Calculated properties

Within HSE06+D3, In2Al5GaTeSe3S4 (space group Cm) is found to have a volume of 25.4 Å³ per atom.